Task: estimate the r2SCAN+rVV10 result for a single Mo adatom on W(110) with Cu in a quarter of its top layer (remark: the added element's arrangement is assumed).
Answer: distance to the nearest W atom (at the easiest hop's saddle) 2.31 Å, height above the clean surface's outermost atom (at the easiest hop's saddle) 1.75 Å, Bader charge (at the easiest hop's saddle) 0.08 e and magnitude of its Hirshfeld spin moment (at the easiest hop's saddle) 0.00 μB